Calculations on a neutral boron interstitial defect (B$_{i}$) in Sr$_{3}$Zn$_{8}$Ga$_{3}$ (C2/m) (28-site supercell, all Δμ = 0 relative to the elemental phases) with HSE (remark: doubtful: it includes the strain energy of another functional's geometry) yield a formation energy of 0.94 eV.
Calculations on a neutral nickel-site vacancy (V$_{Ni}$) in RbNiBr$_{3}$ (P6$_{3}$/mmc) (30-site supercell, all Δμ = 0 relative to the elemental phases) with HSE (remark: not the ground state; doubtful: it includes the strain energy of another functional's geometry) yield a formation energy of 4.99 eV.
Calculations on a neutral lanthanum-site vacancy (V$_{La}$) (18-fold site) in La$_{3}$Ag$_{5}$Zn$_{6}$ (C2/m) (28-site supercell, all Δμ = 0 relative to the elemental phases) with r²SCAN yield a formation energy of 2.68 eV.
With r²SCAN, we obtain for a neutral nickel-site vacancy (V$_{Ni}$) (8-fold site) in Ni$_{5}$Ge$_{3}$ (P6$_{3}$/mcm) (supercell of 32 atoms, under nickel-rich conditions) a formation energy of 0.34 eV.
With PET-OMat-S (machine-learned potential), we obtain for a neutral native antimony interstitial (Sb$_{i}$) in CdSnAsSb (I2$_{1}$2$_{1}$2$_{1}$) (32-site supercell, all Δμ = 0 relative to the elemental phases) a formation energy of 1.99 eV.
With GGA-PBEsol, we obtain for a neutral indium antisite on the aluminum site (In$_{Al}$) (next to 4 P) in In$_{5}$Al$_{2}$P$_{4}$Sb$_{3}$ (Cm) (42-site supercell, all Δμ = 0 relative to the elemental phases) a formation energy of 0.27 eV.
With r²SCAN+D3(BJ), we obtain for a neutral palladium antisite on the indium site (Pd$_{In}$) in SrPd$_{2}$InSi (P4/nmm) (30-site supercell, all Δμ = 0 relative to the elemental phases) a formation energy of 0.20 eV.
Calculations on a neutral Sb-on-Se antisite in Sb2SeTe2 (Pnma) (40-atom cell, from the pure elements) with GGA-PBEsol yield a formation energy of 1.37 eV.
With GGA-PBEsol, we obtain for a neutral Hf vacancy in YHfGe (P4/nmm) (24-atom cell, from the pure elements) a formation energy of 1.97 eV.
With WC, we obtain for a neutral titanium antisite on the hafnium site (Ti$_{Hf}$) in Hf$_{2}$Ti$_{3}$Rh (R$\bar{3}$m) (24-site supercell, all Δμ = 0 relative to the elemental phases) (remark: doubtful: it includes the strain energy of another functional's geometry) a formation energy of 0.37 eV.
Calculations on a neutral aluminum antisite on the vanadium site (Al$_{V}$) in V$_{2}$Al$_{3}$ (C2/m) (supercell of 30 atoms, under vanadium-rich conditions) with GGA-PBEsol yield a formation energy of 0.98 eV.
With LDA, we obtain for a neutral As interstitial in La6P3As2Bi (P-1) (36-atom cell, from the pure elements) (remark: doubtful: it includes the strain energy of another functional's geometry) a formation energy of 0.96 eV.